First-principles data

According to DFT-r2SCAN, a Ge dangling bond (backed by two Ge and one Si) with added OH near the interface of SiO2 on relaxed Si0.25Ge0.75(001) (z = 0.5 Å into Si0.25Ge0.75, with z = 0 at interface 2) (remark: one site in one model; the site was built around H, so may be tight; a lower structure may be missing; not checked against measurements) has a ΔE of passivation with O2 and H2 molecular references at EF = E_midgap(Si0.25Ge0.75), negative = exothermic of -2.96 eV and a ΔE_pass for H2O → 1/2 H2 passivation (exothermic < 0), EF at midgap of Si0.25Ge0.75 of -0.47 eV.